Relaxed structures from a DFT study of La on Al's site next to Zr on Al's site in Al2O3 (R-3c)

They can include metastable forms, forms that only their symmetry keeps from distorting, and reference structures, such as a clean host or a free molecule. Many lattices were held, and may come from another functional. Learned potentials proposed many of the starting structures, and made any amorphous part.

A supercell with the defect (74 Al, 1 La, 114 O and 1 Zr atoms, net moment 1 μB), relaxed in HSE06:
190
Lattice="4.7596 10.9917 -4.3321 7.1393 -9.6178 -4.3321 -11.8989 -1.374 -4.3321" pbc="T T T"
Al 0.03 0.003 -11.085
Al 0.036 -2.771 -10.614
Al -2.376 1.415 -10.614
Al 2.406 1.375 -10.587
O -0.915 -4.154 -9.784
O -3.19 -3.046 -9.783
O 1.674 -2.867 -9.761
O 4.048 -1.252 -9.751
O -0.525 -1.241 -9.783
O 6.241 0.002 -9.764
O -3.42 0.164 -9.783
O -0.703 1.284 -9.784
O -3.111 2.882 -9.762
O -0.931 4.122 -9.756
O -3.136 5.374 -9.751
O -3.112 -5.455 -9.738
O 1.523 0.031 -9.738
O 4.053 1.265 -9.747
O 1.658 2.836 -9.739
Al -4.774 -5.513 -8.912
Al 0.017 -5.5 -8.912
Zr -2.378 -1.374 -8.853
Al 2.404 -1.379 -8.912
Al 7.143 -1.383 -8.915
Al 4.766 2.746 -8.896
Al -4.766 2.77 -8.912
Al -0.004 2.764 -8.912
Al -2.44 6.855 -8.908
Al -4.759 -8.253 -8.424
Al -2.377 -4.234 -8.429
Al 2.404 -4.127 -8.439
Al 4.768 0.004 -8.423
Al 9.52 0 -8.406
Al -4.857 0.055 -8.429
Al 0.098 0.058 -8.429
Al -2.386 4.144 -8.439
Al 2.378 4.08 -8.416
Al -4.759 8.256 -8.426
O -3.829 -9.622 -7.592
O -6.415 -8.355 -7.596
O -1.659 -8.362 -7.57
O -4.041 -6.783 -7.573
O 0.727 -6.765 -7.574
O -1.45 -5.552 -7.569
O -6.231 -5.516 -7.604
O 3.313 -5.486 -7.576
O -4.059 -4.279 -7.597
O 0.772 -4.282 -7.593
O 5.5 -4.232 -7.588
O -1.51 -2.855 -7.596
O -6.472 -2.649 -7.592
O 3.135 -2.639 -7.605
O 7.865 -2.647 -7.616
O -4.096 -1.387 -7.596
O 0.978 -1.377 -7.597
O 5.685 -1.379 -7.596
O 10.442 -1.372 -7.575
O -6.461 -0.089 -7.569
O 3.137 -0.109 -7.573
O 7.871 -0.113 -7.574
O -1.53 0.12 -7.595
O -4.054 1.534 -7.597
O 0.776 1.519 -7.569
O 5.49 1.494 -7.591
O 10.248 1.484 -7.574
O 3.313 2.744 -7.57
O -6.232 2.77 -7.573
O -1.436 2.808 -7.592
O 8.056 2.756 -7.616
O -4.04 4.033 -7.604
O 0.737 4.011 -7.574
O 5.483 4.017 -7.577
O -6.406 5.612 -7.596
O -1.663 5.611 -7.576
O 3.104 5.591 -7.571
O -3.843 6.878 -7.588
O -6.399 8.134 -7.616
O -1.666 8.129 -7.571
O -4.02 9.732 -7.577
O 0.911 6.836 -7.519
Al -4.869 -2.821 -6.754
Al 0.12 -2.808 -6.755
Al 9.509 -2.774 -6.753
Al 7.124 1.397 -6.752
Al -2.386 1.506 -6.755
Al -7.147 -6.865 -6.747
Al -2.397 -6.895 -6.723
Al 2.372 -6.845 -6.724
Al 4.761 -2.758 -6.747
Al -7.151 1.402 -6.723
Al 2.412 1.371 -6.723
Al -4.75 5.5 -6.747
Al -0.016 5.476 -6.724
Al 4.759 5.496 -6.732
Al -2.378 9.619 -6.732
Al -4.774 -5.509 -6.257
Al -0.008 -5.518 -6.254
Al 4.767 -5.505 -6.261
Al -7.153 -1.355 -6.254
Al 2.4 -1.381 -6.257
Al 7.104 -1.392 -6.281
Al -9.529 2.726 -6.254
Al -4.762 2.767 -6.257
Al 0.025 2.751 -6.254
Al 4.747 2.769 -6.254
Al -2.374 6.879 -6.261
Al 7.13 6.869 -6.261
Al 2.381 -9.589 -6.241
Al 2.356 6.856 -6.241
La -2.379 -1.374 -5.811
O 6.38 0.122 -5.452
O 4.035 -9.736 -5.429
O 6.401 -8.154 -5.432
O 1.643 -8.129 -5.399
O -0.922 -6.884 -5.4
O 3.839 -6.863 -5.416
O -3.117 -5.684 -5.404
O 1.647 -5.627 -5.409
O 6.413 -5.627 -5.418
O -5.63 -4.068 -5.448
O -0.714 -4.018 -5.393
O 4.055 -4.031 -5.419
O -3.532 -3.14 -5.381
O 1.58 -2.843 -5.448
O 6.2 -2.763 -5.429
O -8.075 -2.734 -5.409
O -10.24 -1.48 -5.399
O -5.501 -1.494 -5.392
O -0.272 -1.49 -5.382
O 4.036 -1.495 -5.424
O -7.879 0.119 -5.4
O 1.723 0.142 -5.404
O -3.331 0.508 -5.382
O -10.448 1.354 -5.415
O -5.742 1.42 -5.403
O -0.921 1.39 -5.392
O 3.856 1.391 -5.407
O -7.89 2.643 -5.407
O 1.665 2.643 -5.4
O 6.352 2.676 -5.405
O -3.086 2.789 -5.448
O -5.482 4.242 -5.424
O -0.708 4.239 -5.41
O 4.018 4.25 -5.415
O -3.295 5.525 -5.419
O 1.461 5.487 -5.399
O 6.201 5.504 -5.419
O -0.734 6.755 -5.416
O 4.019 6.778 -5.433
O 1.656 8.361 -5.429
O 6.417 8.351 -5.416
O 3.831 9.618 -5.429
Al 4.752 -8.242 -4.583
Al 2.424 -4.168 -4.576
Al -9.522 -0.004 -4.564
Al 4.749 -0.012 -4.58
Al 2.38 4.127 -4.563
Al -2.361 4.182 -4.576
Al 4.767 8.25 -4.584
Al -2.378 -4.243 -4.538
Al -4.863 0.06 -4.538
Al 0.106 0.06 -4.538
Al 2.371 -6.877 -4.094
Al -4.812 -2.825 -4.078
Al 0.094 -2.756 -4.079
Al 4.745 -2.766 -4.107
Al -7.173 1.398 -4.084
Al 2.419 1.392 -4.084
Al -2.419 1.458 -4.079
Al 0.012 5.49 -4.094
Al 4.753 5.5 -4.091
O 3.105 -5.394 -3.256
O -1.659 -2.824 -3.34
O -3.995 -1.272 -3.34
O -1.483 -0.026 -3.34
O 3.103 5.38 -3.26
O 0.934 -4.135 -3.239
O 3.113 -2.873 -3.243
O 0.766 -1.256 -3.188
O -6.227 0.013 -3.239
O 3.299 0.006 -3.241
O -4.053 1.29 -3.187
O 0.747 1.266 -3.239
O -1.644 2.875 -3.239
O 3.108 2.87 -3.238
O 0.921 4.113 -3.245
Al -2.379 -1.374 -2.398
Al 2.406 -1.379 -2.392
Al 0.002 2.746 -2.4
Al 0.026 -0.015 -1.909
